- amorphous InGaZnO4 of low density (5.24 g/cm³), In atom (bonded to 6 O; to 5 O without the defect; 2.72 Å from the defect) at interstitial H (charge +1; as a hydroxyl; nearest metals Zn at 2.4 Å, Zn at 2.4 Å, In at 2.7 Å, In at 2.7 Å and In at 2.7 Å): r2SCAN (remark: such values missed their lab check, which had only other elements; a learned potential made the glass) ¹¹⁵In quadrupolar coupling constant C_Q 192 MHz, electric field gradient asymmetry parameter 0.37
- amorphous SiO2 surface carrying 4.1 × 10¹⁴ OH/cm², band of the Si-O stretch of OH bonded to Hf and Si (mixed with the motion of the slab's own bonds; one mode per cell) at the reacting site before the step O-H* + (O)2HfCl2* → (O)3HfCl* + HCl (earlier: HfCl4 binds at O-H and loses Cl as HCl, then the grafted group loses Cl as HCl to another O-H), 1.5 nm² cell: PBEsol (remark: such values missed their lab check in r2SCAN+rVV10; one small patch, and a learned potential made the glass) harm. freq. 794 1/cm
- the reaction Ru(C2H5)Cl(CO)3* → RuCl(CO)3* + C2H5* on Ru(0001): harmonic transition-state theory on optB88-vdW//rev-vdW-DF2 (remark: the same calculation in rev-vdW-DF2 missed its lab check on barriers; only an estimate, as no saddle converged) log10(k_rev/s⁻¹) at 300 °C, per site at unit coverages -3.7
- c-elemental silicon, O at an interstitial site neighboring a substitutional Al impurity, in its lowest form at each charge: r2SCAN relaxation volume in charge state -1 with the Fermi level at the valence band maximum 16.1 Å3, relaxation volume at charge -1, Fermi level at the bottom of the conduction band 18.9 Å3, minimum dE_f/dε over defect orientations for biaxial tensile strain in the (001) plane, q = -1, EF at the VBM -124 meV/%, (dE_f/dε_∥)_max over orientations, (001) biaxial strain, tension positive, q = -1, EF = E_VBM -122 meV/%, dE_f/dε for uniaxial stress ∥ [110] (ε > 0 in tension, q = -1, EF = E_VBM, min. over orientations) -102 meV/%, formation energy change per unit tensile strain under [110] uniaxial stress, highest value over orientations, q = -1, EF at the valence band maximum -13 meV/%
- freestanding (111)-oriented HfO2 thin film 8 cation layers thick, cut from the ferroelectric orthorhombic Pca2_1 phase, polar axis c, with 4 H2O taken up on each face per 45 Å² cell: one-shot HSE06 on r²SCAN+rVV10 orbitals and geometries (remark: the same calculation in r2SCAN+rVV10 missed its lab check; includes the effect of the field from its faces' net charge) total-energy change on adsorption per H2O added to the pristine slab (negative if stabilizing) -1.011 eV